compound  system  method  remark  relative enthalpy at 298 K (vs. separated reactants) [kJ/mol]
the product complex of the gas-phase protolysis ZrF4 + HBr → ZrBrF3 + HF  singlet  r2SCAN-D4//ωB97X-D3(BJ)  not checked against measurements  -13.1
reactant complex of the gas-phase insertion WH2Cp2 + SiF2 → WH(SiHF2)Cp2  multiplicity: singlet  PBE0-D3(BJ)//ωB97X-D3(BJ)  not checked against measurements  -62.8
the reactant complex of the gas-phase protolysis Cu(P(CH3)3)(acac) + CH3OH → Cu(P(CH3)3)(CH3O) + Hacac  singlet; Hacac: acetylacetone (enol), acac: acetylacetonate  PW6B95-D3(BJ)//ωB97X-D3(BJ)  not checked against measurements  -42.9
reactant complex of the gas-phase reaction MoCp2 + Si(NH2)(OSiH3)3 → MoH(NHSi(OSiH3)3)Cp2  triplet; second reactant: a molecular model of an amino group on oxide; surface modeled: silicon oxynitride  ωB97M-V//ωB97X-D3(BJ)  not checked against measurements  -31.2
entrance complex for the W(CH$_2$)(CH$_3$)$_5$ + H$_2$O abstraction channel of the gas-phase W(CH$_3$)$_6$ + OH reaction  multiplicity = 2  r2SCAN-D4//ωB97X-D3(BJ)  not checked against measurements  -9.5
the reactant complex of the gas-phase ligand exchange MoF5 + BCl3 → MoClF4 + BCl2F  doublet  r2SCAN-D4//ωB97X-D3(BJ)  not checked against measurements  -18.6
reactant complex of the gas-phase ligand exchange Ir(EtCp)(cod) + AlCl3 → Ir(cod)Cl + Al(EtCp)Cl2  singlet; cod: 1,5-cyclooctadiene  ωB97M-V//ωB97X-D3(BJ)  not checked against measurements  -70.1
pre-reaction complex of the gas-phase protolysis Nb(NH$_2$)$_3$Cl$_2$ + NH$_3$ → Nb(NH$_2$)$_4$Cl + HCl  multiplicity: singlet  PW6B95-D3(BJ)//ωB97X-D3(BJ)  not checked against measurements  -79.2
the product complex of the gas-phase ligand exchange MoF6 + In(CH3)3 → Mo(CH3)F5 + In(CH3)2F  singlet  PBE0-D3(BJ)//ωB97X-D3(BJ)  not checked against measurements  -112.9
the reactant complex of the gas-phase protolysis MoOCl3 + H2O2 → MoO(OOH)Cl2 + HCl  doublet  PBE0-D3(BJ)//ωB97X-D3(BJ)  not checked against measurements  -80.8
gas-phase complex formed between Ti(CH3)Cl3 and (CH3)2NNH2 before protolysis releases CH4 and leaves Ti(CH3N(CH3)NH)Cl3  S = 0  PBE0-D3(BJ)//ωB97X-D3(BJ)  not checked against measurements  -63.4
reactant complex of the gas-phase oxidative addition CuCp + HCl → CuHCpCl  multiplicity: singlet  PW6B95-D3(BJ)//ωB97X-D3(BJ)  not checked against measurements  -63.5
reactant complex of the gas-phase insertion Mo((CH3)3CN)2Cl2 + SiF2 → Mo((CH3)3CN)2(SiClF2)Cl  multiplicity: singlet  ωB97M-V//ωB97X-D3(BJ)  not checked against measurements  -28.2
reactant complex (RC) for the abstraction IrH(CO)$_4$(g) + Cl(g) → Ir(CO)$_4$(g) + HCl(g)  multiplicity = 2  r2SCAN-D4//ωB97X-D3(BJ)  not checked against measurements; strong spin-orbit coupling is left out  -97.0
pre-reaction complex of the gas-phase protolysis ZrF$_4$ + HN(CH$_3$)$_2$ → Zr(N(CH$_3$)$_2$)F$_3$ + HF  multiplicity: singlet  PW6B95-D3(BJ)//ωB97X-D3(BJ)  not checked against measurements  -105.5
pre-reaction complex of the gas-phase protolysis WO(CH$_3$O)$_2$F$_2$ + CH$_3$OH → WO(CH$_3$O)$_3$F + HF  multiplicity: singlet  r2SCAN-D4//ωB97X-D3(BJ)  not checked against measurements  -67.9
pre-reaction complex of the gas-phase protolysis Ti(CH$_3$O)$_2$I$_2$ + CH$_3$OH → Ti(CH$_3$O)$_3$I + HI  multiplicity: singlet  ωB97M-V//ωB97X-D3(BJ)  not checked against measurements  -59.8
pre-reaction complex of the gas-phase protolysis In(CH$_3$O)$_2$Cl + CH$_3$OH → In(CH$_3$O)$_3$ + HCl  multiplicity: singlet  PW6B95-D3(BJ)//ωB97X-D3(BJ)  not checked against measurements  -76.1
product complex of the gas-phase silylation Rh(MeCp)(chd) + SiH4 → Rh(SiH3)(chd) + MeCpH  singlet; MeCpH: 1-methylcyclopentadiene, chd: 1,3-cyclohexadiene  PW6B95-D3(BJ)//ωB97X-D3(BJ)  not checked against measurements  20.9
product complex of the gas-phase ligand exchange Rh(C2H4)2(acac) + AlCl3 → Rh(C2H4)2Cl + Al(acac)Cl2  singlet; acac: acetylacetonate  PBE0-D3(BJ)//ωB97X-D3(BJ)  not checked against measurements  -187.6
an intermediate of the gas-phase ligand exchange Sc(N(CH3)2)3 + Zn(C2H5)2 → Sc(N(CH3)2)2(C2H5) + Zn(N(CH3)2)(C2H5)  singlet, with both the old and the new bonds  ωB97M-V//ωB97X-D3(BJ)  not checked against measurements  -113.1
pre-reaction complex of the gas-phase protolysis AlF$_3$ + PH$_3$ → Al(PH$_2$)F$_2$ + HF  multiplicity: singlet  PBE0-D3(BJ)//ωB97X-D3(BJ)  not checked against measurements  -88.8
product complex of the gas-phase ligand exchange Ta((CH3)3CN)(N(CH3)2)3 + BCl3 → Ta((CH3)3CN)(N(CH3)2)2Cl + BCl2N(CH3)2  multiplicity: singlet  r2SCAN-D4//ωB97X-D3(BJ)  not checked against measurements  -254.6
entrance-channel complex of the gas-phase Ni(CH$_2$CHCH$_2$)$_2$ + Ga(CH$_3$)$_3$ → Ni(CH$_2$CHCH$_2$)(CH$_3$) + Ga(CH$_2$CHCH$_2$)(CH$_3$)$_2$ exchange reaction  multiplicity: singlet  PBE0-D3(BJ)//ωB97X-D3(BJ)  not checked against measurements  -17.3
the reactant complex of the gas-phase addition Nb((CH3)3CN)(N(CH3)2)3 + BH3 → NbH(BH2NC(CH3)3)(N(CH3)2)3  singlet  r2SCAN-D4//ωB97X-D3(BJ)  not checked against measurements  -197.8
the product complex of the gas-phase silylation InF3 + SiHCl3 → In(SiCl3)F2 + HF  singlet  PW6B95-D3(BJ)//ωB97X-D3(BJ)  not checked against measurements  -63.8
the product complex of the gas-phase ligand exchange WH2Cl4 + AlH3 → WH3Cl3 + AlH2Cl  singlet  ωB97M-V//ωB97X-D3(BJ)  not checked against measurements  -241.4
pre-reaction complex of the gas-phase protolysis Ga(OH)$_2$F + H$_2$O → Ga(OH)$_3$ + HF  multiplicity: singlet  PBE0-D3(BJ)//ωB97X-D3(BJ)  not checked against measurements  -75.2
pre-reaction complex of the gas-phase protolysis InCl$_3$ + PH$_3$ → In(PH$_2$)Cl$_2$ + HCl  multiplicity: singlet  ωB97M-V//ωB97X-D3(BJ)  not checked against measurements  -64.5
reactant complex of the gas-phase abstraction Ru(CH2CHCH2)2(cod) + H → Ru(cyclo[CH2CH2CHCHCH2CHCHCH])(CH2CHCH2)2 + H2  doublet; cod: 1,5-cyclooctadiene  PBE0-D3(BJ)//ωB97X-D3(BJ)  not checked against measurements  -68.1
entrance-channel complex of the gas-phase AlF$_3$ + GeH$_4$ → AlHF$_2$ + GeH$_3$F exchange reaction  multiplicity: singlet  ωB97M-V//ωB97X-D3(BJ)  not checked against measurements  -32.5
product complex of the vapor-phase ligand redistribution CoCl$_2$ + SiH$_2$I$_2$ → CoClI + SiH$_2$ClI  quartet PES  PW6B95-D3(BJ)//ωB97X-D3(BJ)  not checked against measurements  -81.4